| Compound | Symmetry | Functional | Result |
|---|---|---|---|
| tetragonal Y19Hf2N23 (yttrium hafnium nitride) | P4/mmm | DFT (r2SCAN) | mass per unit volume 6.12 g cm⁻³; signed distance to the hull of all other phases (positive above) 53 meV/atom; cohesion energy 6.41 eV/atom; DOS at the Fermi level 0.13 per eV per atom |
| Ti25Pd27Sn26 | R3 | DFT (r2SCAN) | calculated electronic band gap 0.00 eV |
| AuTaO4 | P2/c | DFT (r2SCAN) | mass per unit volume 9.74 g cm⁻³; signed distance to the hull of all other phases (positive above) 96 meV/atom; cohesion energy 5.56 eV/atom |
| Ru2TaO6 | Cmmm | DFT (r2SCAN) | formation energy from the elements -1.84 eV/atom |
| YCuO2 | P21/m | r2SCAN+U | calculated Eg^dir 2.17 eV |
| triclinic NiAl3V4O16 (nickel aluminum vanadium oxide) | P-1 | r2SCAN+U | Young's modulus of elasticity 175 GPa |
| TiZnAl5As7 | P1 | r2SCAN+rVV10 | volume per atom 22.9 Å^3/atom |
| Cd | P63/mmc | r2SCAN+rVV10 | volume per atom 21.3 Å^3/atom |